Calculated properties

CaAsP2 in C2/m was studied in PET-OMAD-S (machine-learned potential), where its transverse sound velocity vt of the polycrystalline aggregate equals 2.878 km s⁻¹ and its Debye characteristic temperature from elastic data equals 348.9 K. Within PET-OMat-S (machine-learned potential), Cs₃RbBr₂I₂ in I4mm, No. 107 is found to have a transverse sound velocity vt of the polycrystalline aggregate of 1.104 km s⁻¹ and a Debye characteristic temperature from elastic data of 103.0 K. SiTeS in I2₁2₁2₁, No. 24 was studied in SevenNet-l3i5 (machine-learned potential), where its transverse sound velocity vt of the polycrystalline aggregate equals 1.851 km s⁻¹ and its Debye characteristic temperature from elastic data equals 197.4 K. Within PET-OMat-S (machine-learned potential), Ni₃Zn₂Pt in C2/m, No. 12 is found to have a transverse sound velocity vt of the polycrystalline aggregate of 2.282 km s⁻¹ and a Debye characteristic temperature from elastic data of 328.8 K. Mg₈Si₃Ge in Pm-3m, No. 221 was studied in PET-MAD-S 1.6 (machine-learned potential), where its transverse sound velocity vt of the polycrystalline aggregate equals 4.607 km s⁻¹ and its Debye characteristic temperature from elastic data equals 545.8 K. Within GGA-PBE, MgZnAl₄O₈ in F-43m, No. 216 is found to have a transverse sound velocity vt of the polycrystalline aggregate of 5.015 km s⁻¹ and a Debye characteristic temperature from elastic data of 778.1 K. Cs₂NiPd₂Se₄ in Fmmm, No. 69 was studied in SevenNet-0 (machine-learned potential), where its transverse sound velocity vt of the polycrystalline aggregate equals 1.066 km s⁻¹ and its Debye characteristic temperature from elastic data equals 115.0 K. Within GGA-PBE, LiNaAg₂O₂ in C2/c, No. 15 is found to have a transverse sound velocity vt of the polycrystalline aggregate of 1.808 km s⁻¹ and a Debye characteristic temperature from elastic data of 246.8 K. In5AlAs6 in Pmm2 was studied in GGA-PBEsol, where its transverse sound velocity vt of the polycrystalline aggregate equals 2.277 km s⁻¹ and its Debye characteristic temperature from elastic data equals 251.3 K. VMoH in Cm, No. 8 was studied in AM05, where its transverse sound velocity vt of the polycrystalline aggregate equals 3.420 km s⁻¹ and its Debye characteristic temperature from elastic data equals 525.0 K. Ta5NbC2N4 in Imm2 was studied in PET-OMat-S (machine-learned potential), where its transverse sound velocity vt of the polycrystalline aggregate equals 3.666 km s⁻¹ and its Debye characteristic temperature from elastic data equals 533.2 K. Ti₄Fe₃Co in Im-3m, No. 229 was studied in EAM (force field), where its transverse sound velocity vt of the polycrystalline aggregate equals 2.859 km s⁻¹ and its Debye characteristic temperature from elastic data equals 395.7 K. Cd₆S₃TeSe₂ in P31m, No. 157 was studied in PET-OMat-S+D3(BJ) (machine-learned potential), where its transverse sound velocity vt of the polycrystalline aggregate equals 1.613 km s⁻¹ and its Debye characteristic temperature from elastic data equals 178.9 K. AlFe₃Co₂Ni₂ in I4mm, No. 107 was studied in EAM (force field), where its transverse sound velocity vt of the polycrystalline aggregate equals 2.756 km s⁻¹ and its Debye characteristic temperature from elastic data equals 403.2 K. NaLi₅Sb₂ in P3m1, No. 156 was studied in MACE-MPA-0+D3(BJ) (machine-learned potential), where its transverse sound velocity vt of the polycrystalline aggregate equals 2.746 km s⁻¹ and its Debye characteristic temperature from elastic data equals 334.0 K. Within rigid-ion Morse (force field), Ba3SrSn4O12 in Pmm2 (remark: doubtful) is found to have a transverse sound velocity vt of the polycrystalline aggregate of 3.631 km s⁻¹ and a Debye characteristic temperature from elastic data of 499.3 K. Ta₃Nb₄VC₆N₂ in Cm, No. 8 was studied in MACE-MPA-0 (machine-learned potential), where its transverse sound velocity vt of the polycrystalline aggregate equals 2.932 km s⁻¹ and its Debye characteristic temperature from elastic data equals 438.4 K. Within GGA-PBEsol, NaLiTaNbO₆ in R3, No. 146 is found to have a transverse sound velocity vt of the polycrystalline aggregate of 3.461 km s⁻¹ and a Debye characteristic temperature from elastic data of 509.5 K. Within SevenNet-l3i5 (machine-learned potential), Ta₂NbSi₉C₁₂ in P31m, No. 157 is found to have a transverse sound velocity vt of the polycrystalline aggregate of 4.204 km s⁻¹ and a Debye characteristic temperature from elastic data of 621.6 K. Within MACE-MPA-0 (machine-learned potential), Si₄C₂SnGe in I-4, No. 82 is found to have a transverse sound velocity vt of the polycrystalline aggregate of 2.525 km s⁻¹ and a Debye characteristic temperature from elastic data of 336.1 K. Mg8SiGe3 in Pm-3m was studied in GGA-PBE, where its transverse sound velocity vt of the polycrystalline aggregate equals 3.960 km s⁻¹ and its Debye characteristic temperature from elastic data equals 464.2 K. Within SevenNet-l3i5 (machine-learned potential), Hf₂SiGe₃N₈ in Cm, No. 8 is found to have a transverse sound velocity vt of the polycrystalline aggregate of 3.033 km s⁻¹ and a Debye characteristic temperature from elastic data of 453.7 K. Sn₄S₆TeSe in Cm, No. 8 was studied in PET-OMAD-S (machine-learned potential), where its transverse sound velocity vt of the polycrystalline aggregate equals 2.220 km s⁻¹ and its Debye characteristic temperature from elastic data equals 252.7 K. Within GFN1-xTB (tight binding), Ge₃C in P-4m2, No. 115 is found to have a transverse sound velocity vt of the polycrystalline aggregate of 2.993 km s⁻¹ and a Debye characteristic temperature from elastic data of 377.3 K.